Simulation summary

| Crystal | Space group | Case | Theory | Remark | Result | observed |
|---|---|---|---|---|---|---|
| Mn-Ru-Rh compound Mn2RuRh9 | P4/mmm, No. 123 | - | r2SCAN with spin–orbit coupling | - | magnetic anisotropy constant -0.65 MJ/m³; magnetic anisotropy energy -0.33 meV per magnetic atom | - |
| InAsO4·H2O | P-1, No. 2 | 300 K | r²SCAN | - | four phonon percent of heat carrying phonons scattering 8; tunnelling percent of conductivity 6 | - |
| rhombohedral LaAlO3 | R-3c, No. 167 | Sr atom occupying a La lattice site neighboring a Mg atom occupying an Al lattice site | HSE | a level of Mg_Al–Sr_La may be missing | metastable transition level above valence band (0/-1) 0.62 eV; metastable transition level below conduction band (0/-1) 4.84 eV; metastable transition level above valence band (-1/-2) 0.49 eV; metastable transition level below conduction band (-1/-2) 4.97 eV | - |
| Sr-Ir-Zn compound SrIr2Zn3 | Cmcm, No. 63 | - | r²SCAN | - | quadrupole coupling size (Ir) 746 MHz; highest NQR line (Ir) 378 MHz | - |
| thallium mercury uranium iodide Tl2HgUI6 | P1, No. 1 | - | r2SCAN+U | - | field gradient Vzz (Hg) -1.49 ×10²¹ V/m²; field gradient's asymmetry (Hg) 0.99; quadrupole coupling size (Hg) 13.9 MHz; highest NQR line (Hg) 8.02 MHz | - |
| CaTa2O6 | P42/mnm | at 300 K | r²SCAN | - | four phonon percent of heat carrying phonons scattering 19; tunnelling percent of conductivity 18 | - |
| nickel cobalt telluride NiCoTe2 | P-4m2, No. 115 | - | r²SCAN | With all its spins parallel, the crystal lies 38 meV per spin above this order in r2SCAN+rVV10, which is far less than in the model. So its spins don't follow the model, and none of these values can be relied on | Curie Weiss temperature -89 K; fastest magnon speed 75 km/s; slowest magnon speed 39 km/s | - |
| Sr3CdRhO6 | R-3c | - | r2SCAN shifted to the HSE06 gap | - | refractive index at 589 nm 0.93 | - |
| BexMn1−xSe (x = 0.75) | F-43m, No. 216 | random solid solution | r²SCAN | - | mixing energy 46.0 meV/atom; interaction parameter 0.491 eV per shared site; net spin moment 0.00 μB/atom; volume above Vegard's law 0.2 % | - |
| Sc4AuC2Sb | P-6m2, No. 187 | gold-197 Mössbauer spectra | r²SCAN | - | quadrupole splitting (Au) 0.14 mm/s | - |
| rubidium silver palladium chloride RbAgPdCl6 | P312, No. 149 | - | r2SCAN+rVV10 shifted to the HSE06 gap | - | refractive index at 589 nm 0.94; direct absorption at 589 nm 3.8 per μm | - |
| CaMn2AsO4 | C2, No. 5 | - | r2SCAN+U | - | electron mass (along a) 0.72 m_e; electron mass (normal to the ab plane) 0.80 m_e; electron mass (along b) 1.5 m_e | - |
| lead titanium oxide Pb2Ti3O8 | C2/m, No. 12 | Cl atom occupying an O lattice site, 4i site at (0.4, 0, 0.54), under the growth conditions most favorable for the defect | r2SCAN+rVV10 with HSE06 band edges | further charges may be stable | formation energy with Fermi level at valence band top (charge +1) -0.79 eV | - |
| SiC | P63mc, No. 186 | positive charge carriers (holes) | HSE06 with spin–orbit coupling | - | Seebeck coefficient at 300 K (doping 1e+18 per cm³) 600 μV/K; Seebeck coefficient at 300 K (doping 1e+19 per cm³) 402 μV/K; Seebeck coefficient at 300 K (doping 1e+20 per cm³) 210 μV/K; Seebeck coefficient at 300 K (doping 1e+21 per cm³) 65 μV/K | - |
| C15 MgCu2 | - | - | MS2 | - | longitudinal speed of sound 5.18 km/s; transverse speed of sound 2.69 km/s; Debye temperature 371 K | Debye temperature = 332 K (C15) |
| tantalum oxide Ta2O5 | Cm, No. 8 | W atom occupying a Ta lattice site, under growth conditions most conducive to the defect, on the 2a site at (0.48, 0, 0.45) | r2SCAN with HSE06 band edges | - | formation energy with Fermi level in mid gap 2.29 eV | - |
| Zr2At3Cl3 | Amm2 | - | r2SCAN+rVV10 shifted to the HSE06 gap | - | refractive index at 589 nm 1.77 | - |
| sodium iron platinum oxide Na4FePtO6 | C2, No. 5 | - | r2SCAN+U | - | rms displacement along one axis at 298 K (Na) 0.096 Å; rms displacement along one axis at 298 K (Fe) 0.070 Å; rms displacement along one axis at 298 K (Pt) 0.056 Å; rms displacement along one axis at 298 K (O) 0.077 Å | - |
| monolayer BiOI on TiN(100) | - | - | r2SCAN+rVV10 with HSE06 band edges | this method failed a lab check: a barrier's change between two contacts, against spectra | electron barrier -0.886 eV | - |
| Hf-Au-Sn compound Hf6AuSn2 | P-62m, No. 189 | - | r²SCAN | - | field gradient Vzz (Au) 27.4 ×10²¹ V/m²; field gradient's asymmetry (Au) 0.00; quadrupole coupling size (Au) 363 MHz; highest NQR line (Au) 181 MHz | - |
| Dy2BiO2 | I4/mmm | - | r²SCAN | - | daylight through a 10 nm film 83 % | - |
| potassium manganese oxide KMn8O16 | P-1, No. 2 | - | HSE | - | sizes of the largest moments within atomic spheres (Mn) 3.30 μB | - |
| La-Au-In compound La6AuIn | I4/mmm, No. 139 | gold-197 Mössbauer spectra | r²SCAN | - | quadrupole splitting (Au) -0.56 mm/s; field gradient Vzz (Au) -5.29 ×10²¹ V/m²; field gradient's asymmetry (Au) 0.00 | - |
| Rh2(SO4)3 | R-3, No. 148 | 300 K | r²SCAN | - | lattice thermal conductivity (a) 2.6 W/(m K); lattice thermal conductivity (b) 2.6 W/(m K); lattice thermal conductivity (c) 2.7 W/(m K) | - |
| iron nickel antimonide Fe2Ni9Sb | P4/mmm, No. 123 | - | r2SCAN with spin–orbit coupling | - | magnetic anisotropy constant -0.78 MJ/m³; magnetic anisotropy energy -0.067 meV per magnetic atom | - |
| Cs5Au4At | I4/m | - | r²SCAN | - | field gradient Vzz (Au) 0.74 ×10²¹ V/m²; field gradient's asymmetry (Au) 0.42; quadrupole coupling size (Au) 9.85 MHz; highest NQR line (Au) 5.07 MHz | - |
| copper palladium oxide CuPd3O6 | R3, No. 146 | - | HSE | - | sizes of the largest moments within atomic spheres (Pd) 1.13 μB; sizes of the largest moments within atomic spheres (Cu) 0.77 μB | - |
| ilmenite-type NaBiO3 | - | positive charge carriers (holes) | HSE06 with spin–orbit coupling | The holes are so heavy that they may hop rather than move in bands, which the calculation assumes | Seebeck coefficient at 300 K (doping 1e+18 per cm³) 836 μV/K; Seebeck coefficient at 300 K (doping 1e+19 per cm³) 637 μV/K; Seebeck coefficient at 300 K (doping 1e+20 per cm³) 439 μV/K; Seebeck coefficient at 300 K (doping 1e+21 per cm³) 240 μV/K | - |
| WC-type NbN | P-6m2 | dilute Si solute | r²SCAN | it replaces Nb | change of volume -1.3 Å³ per solute atom | - |
| I4/mmm Ba2SnO4(001)/Pm-3m CsPbF3(100) heterojunction | - | - | r2SCAN+rVV10 with HSE06 band edges | this method missed its lab check | conduction offset (film less substrate) 0.49 eV | - |
| theta-Al2O3 | C2/m | Si on Al's site next to a vacancy of O | HSE | some electrons of Si_Al–v_O(-4) may be the host's own; Si_Al–v_O(-4) may not be converged | binding energy (positive if they attract) (Si_Al(-1) + v_O(-1) + 2 e⁻ → Si_Al–v_O(-4)) 1.47 eV | - |
| yttrium aluminum silicide Y3Al3Si | Imm2, No. 44 | - | r²SCAN | - | field gradient Vzz (Si) 1.11 ×10²¹ V/m² | - |